1. Lu2Fe15Al2 (space group R-3m): PBE cell volume per atom 13.1 Å³ per atom